Crystal; Space group; Case; Method; Net moment [μB per atom]; experiment
tetragonal Sr3FeO4F; I4/mcm; -; DFT (r2SCAN); 0.00; -
eta-Fe5Si3; -; (0001) biaxial strain, ε_∥ = -3.6%, ε_⊥ = 0; DFT-PBEsol; 0.76; unstrained Fe5Si3 (D8_8 (Mn5Si3 type), P63/mcm): saturation moment per atom = 0.606 μB (0 K)
rhombohedral FeNi2TeO6; R3; -; PBE+U; 0.41; -
MnZnS2; Cm; -1% biaxial strain in the (010) plane; DFT (r2SCAN); 0.00; -
rhombohedral InVO3; R3c; -; LAK; 0.40; -
trigonal RuNi; P3m1; -; revTPSS; 0.11; -
monoclinic Pd2MgNiO4; C2/m; -; DFT-PBE; 0.01; -
Pd2NiCd; Pmm2; spins alternating (010) planes; DFT-PBE; 0.00; -
D022 Mn3Ga; I4/mmm; -; DFT (r2SCAN); 0.47; saturation moment per atom = 0.26 μB (D022)
orthorhombic ordered Ba0.5Sr0.5Co2O4; Imm2; -; PBE+U; 0.00; -
orthorhombic MnIrNiSn7; Fmm2; -; DFT-PBE; 0.00; -
tetragonal LiBaV2F11; I4/m; -; PBE+U; 0.00; -